Calculated properties

Pt2GeSi (space group Pmc21), (100) surface, 9.1 Å film by r²SCAN => mean distance to the nearest neighbour 2.408 Å, distance between the film's outermost nuclei 7.636 Å, shortest distance between two atoms 2.339 Å
Y2LuScO6 (space group P21/c), (010) surface, 5.5 Å film by HSE => mean distance to the nearest neighbour 2.092 Å, distance between the film's outermost nuclei 4.301 Å, shortest distance between two atoms 1.979 Å
tetragonal Rh4NiIn5 (space group P4/mmm), (1 1 0) facet, 6.6-Å-thick slab by r²SCAN => mean distance to the nearest neighbour 2.703 Å, distance between the film's outermost nuclei 4.798 Å, shortest distance between two atoms 2.572 Å
orthorhombic ZrNiSi (space group Imm2), (1 0 0) facet, 3.9-Å-thick slab by r²SCAN => mean distance to the nearest neighbour 2.453 Å, distance between the film's outermost nuclei 2.229 Å, shortest distance between two atoms 2.393 Å
hexagonal ZrTi6Sb6 (space group P6/mmm), (10-11) facet, 12.9-Å-thick slab by r²SCAN => mean distance to the nearest neighbour 2.798 Å, distance between the film's outermost nuclei 11.71 Å, shortest distance between two atoms 2.701 Å
tetragonal Ti4MnBi2 (space group I4/mcm), (1 0 0) facet, 10.4-Å-thick slab by GGA-PBEsol => mean distance to the nearest neighbour 2.556 Å, distance between the film's outermost nuclei 8.812 Å, shortest distance between two atoms 2.361 Å
hexagonal Y3PtIn5 (space group P-62m), (10-10) facet, 19.2-Å-thick slab by r²SCAN => mean distance to the nearest neighbour 2.903 Å, distance between the film's outermost nuclei 17.84 Å, shortest distance between two atoms 2.797 Å
Mg3N2 (space group R-3c), (11-20) surface, 5.4 Å film by HSE => mean distance to the nearest neighbour 2.012 Å, distance between the film's outermost nuclei 4.307 Å, shortest distance between two atoms 1.934 Å
orthorhombic Hg5Se3Te2 (space group Imm2), (0 1 0) facet, 11.1-Å-thick slab by r²SCAN => mean distance to the nearest neighbour 2.676 Å, distance between the film's outermost nuclei 9.331 Å, shortest distance between two atoms 2.616 Å
Fe8Ir (space group I4/mmm), (110) surface, 12.1 Å film by r²SCAN => mean distance to the nearest neighbour 2.477 Å, distance between the film's outermost nuclei 10.38 Å, shortest distance between two atoms 2.436 Å
Rh2Pt (space group I4/mmm), (110) surface, 9.5 Å film by r²SCAN => mean distance to the nearest neighbour 2.638 Å, distance between the film's outermost nuclei 7.590 Å, shortest distance between two atoms 2.601 Å
monoclinic W4Mo2C3 (space group Cm), (0 1 0) facet, 13.5-Å-thick slab by r²SCAN => mean distance to the nearest neighbour 2.078 Å, distance between the film's outermost nuclei 12.10 Å, shortest distance between two atoms 1.992 Å